Simulation summary

Crystal & Space group & Case & Functional & Remark & Result \\
\hline
Pb2Se3 & C2/c & - & sX-LDA & - & calculated lowest direct band-gap energy E$_{dir}$ 0.736 eV \\
willemite-type Zn$_2$GeO$_4$ & - & -1% axial strain in the [0001] direction & HSE06 & - & mean transverse normal strain 0.327 % \\
hexagonal TiMnGaC & P$\bar{6}$m2, No. 187 & - & MACE-MPA-0 (machine-learned potential) & - & C$_{44}$ 83.84 GPa; Poisson's ratio ν$_H$ in the Hill approximation 0.245; isotropic aggregate V$_P$ 6.269 km/s; polycrystalline transverse sound velocity 3.644 km/s; Debye temperature (elastic) 522.9 K \\
C2H4Sb4 & Cc & - & LDA & doubtful: it includes the strain energy of another functional's geometry & E$_f$ 0.18 eV/atom \\